DFT results

Q: What does PBEsol on HSE06 geometries give for the nickel-aluminum pair (Ni_{i}–Al_{Si}) in diamond cubic silicon in Fd-3m (charge 0, spin 1/2, about Cs symmetry, nucleus: Si with 1 Ni at 2.31 Å, 3 Si at 2.34 to 2.37 Å and 1 Al at 2.56 Å, 2.31 Å from the atom with the most spin, mean of 2 alike)?
A: The Voronoi atomic spin population ρ is 0.070 electrons.

Task: estimate the HSE06 result for a vacancy on the carbon sublattice in 4H-silicon carbide in P63mc (4H polytype, charge +1, spin 1/2, on the quasi-cubic site of C, about Cs symmetry, nucleus: Si with 4 C at 1.88 to 1.89 Å, 5.1 Å from the atom with the most spin).
Answer: Voronoi atomic spin population ρ 0.006 electrons, site-projected net spin of s character (PAW sphere) 0.002 electrons and integrated p spin density inside the atomic PAW sphere 0.002 electrons

Task: estimate the HSE06 result for F on O's site next to interstitial H in monoclinic HfO2 in P21/c (charge -1, spin 1/2, on the O site with 3 Hf at a mean 2.08 Å, about C1 symmetry, nucleus: F with 1 H at 2.14 Å and 3 Hf at 2.18 to 2.27 Å, part of the defect, 2.19 Å from the atom with the most spin) (remark: this charge is never the stable one).
Answer: Voronoi atomic spin population ρ 0.007 electrons and integrated p spin density inside the atomic PAW sphere 0.001 electrons

Task: estimate the HSE06 result for manganese on the silicon site in β-silicon nitride (charge -1, spin 2, about Cs symmetry, nucleus: Si with 4 N at 1.67 to 1.75 Å, 3.08 Å from the atom with the most spin, mean of 4 alike).
Answer: Voronoi atomic spin population ρ 0.014 electrons, site-projected net spin of s character (PAW sphere) 0.002 electrons, integrated p spin density inside the atomic PAW sphere 0.004 electrons and atomic d spin population ρd (PAW sphere) 0.004 electrons

Task: estimate the HSE06 result for the hydrogen-vacancy pair (H_{i}–V_{Ga}) in zinc-blende gallium arsenide in F-43m (charge 0, spin 1, about Cs symmetry, nucleus: As with 3 Ga at 2.44 to 2.47 Å, 3.68 Å from the atom with the most spin) (remark: the ground state is unsure).
Answer: Voronoi atomic spin population ρ 0.245 electrons, site-projected net spin of s character (PAW sphere) 0.021 electrons, integrated p spin density inside the atomic PAW sphere 0.125 electrons and atomic d spin population ρd (PAW sphere) 0.001 electrons

Q: What does PBEsol on HSE06 geometries give for interstitial O next to interstitial O in alpha-quartz SiO2 in P3221 (charge +1, spin 1/2, about C2 symmetry, nucleus: Si with 4 O at 1.59 to 1.64 Å, 2.82 Å from the atom with the most spin, mean of 2 alike)?
A: The Voronoi atomic spin population ρ is 0.002 electrons.